Simulation summary

Formula, Space group, Case, Method, Remark, Result
GaInO4Zn, P2/m, "phosphorus replacing oxygen, with its cations ordered, on the O site with 3 In + 1 Zn neighbours at a mean 2.12 Å, net spin 1 μB at charge +4 and 0 μB at charge +3", HSE06, it has rearranged away from the named sites; one charge is never the lowest (negative U); an unsure charge correction, (4+/3+) level relative to the valence band maximum 1.86 eV; (4+/3+) level's depth below the conduction band minimum 1.16 eV
α-quartz O2Si, -, "antimony replacing silicon, charge 0, spin 1/2, about C1 symmetry", HSE06, -, N↑ − N↓ summed over all O atoms 0.61 electrons; N↑ − N↓ summed over all Sb atoms 0.38 electrons; N↑ − N↓ summed over all Si atoms 0.01 electrons
the reaction Ru(chd)* + O* → Ru* + cyclo[CH(O)CH2CH2CHCHCH]* on Ru(10-11), -, "chd: 1,3-cyclohexadiene", harmonic transition-state theory on optB88-vdW//rev-vdW-DF2, "the same calculation in rev-vdW-DF2 missed its lab check on barriers; the saddle is only one stage's, and another may be higher; DFT didn't follow the whole path", "base-10 logarithm of the per-site forward rate constant in s⁻¹ at 200 °C and unit coverages -8.7; base-10 logarithm of the per-site forward rate constant in s⁻¹ at 300 °C and unit coverages -5.1; base-10 logarithm of the per-site forward rate constant in s⁻¹ at 400 °C and unit coverages -2.5; log10(k_rev/s⁻¹) at 300 °C, per site at unit coverages 3.1"
monoclinic HfO2, P2_1/c, "tellurium replacing oxygen, on the O site with 3 Hf neighbours at a mean 2.08 Å, net spin 1 μB at charge +1 and 0 μB at charge 0", HSE06, "it has rearranged away from the named sites; one charge is never the lowest (negative U); the host also self-traps holes; such barriers missed their lab check, and real ones can be far lower", "ΔE_b for hole capture, q = 0 (classical, from potential energy curves along the configuration coordinate) 1.08 eV; non-radiative hole-capture barrier by Marcus theory, starting from charge state 0 0.62 eV"
"Si(111), with one H on each top Si atom, after replacing 5.2 H per nm² by I", -, 1.15 nm² cell, r2SCAN+rVV10, -, number of cleaved back bonds in the supercell 0.0
dissociation step *Mo(OH)Cl3 → *MoCl3 + *OH on the (110) facet of Mo, -, -, RPBE//rev-vdW-DF2, "the path may rise further; only an estimate, as no saddle converged; further bonds break past the saddle; the top lies below the separated reactants or products", transition-state energy relative to the adsorbed reactant 0.15 eV